Computed values

1. TaW2Ti [Imm2, #44]: optPBE-vdW atomic volume 17 Å³/atom
2. Li2LaGaO4 [I-42m, #121]: DFT-r2SCAN atomic volume 12 Å³/atom
3. SrNiCuGa [R3m, #160]: MACE-MPA-0 (machine-learned potential) elastic constant C44 12.63 GPa, ν (Hill average) 0.284, longitudinal wave speed c_L in a polycrystal 3.883 km/s, isotropic aggregate V_S 2.131 km/s, Debye characteristic temperature from elastic data 256.6 K
4. ordered In0.75Ga0.25As0.25Sb0.75 [R3m, #160]: DFT-HSE06 theoretical band gap 0.0 eV
5. 2H-AuAlO2 [P63/mmc]: DFT-PBEsol maximum zone-centre phonon frequency ω_max of the modelled cell 772.6 cm⁻¹
6. HfZr2SnO8 [P-42m]: vdW-DF3-opt2 theoretical band gap 3.8 eV
7. ThOsH6 [R-3m], +3% biaxial strain in the (10-10) plane, other dimensions held: MS-B86bl strain energy 10.39 meV atom⁻¹, direction-averaged in-plane stress σ_ip (positive for tension) 6.465 GPa
8. Hf2VAu [P4/mmm, #123]: DFT-PBEsol (remark: without LO-TO splitting) top zone-centre optical mode 234 cm⁻¹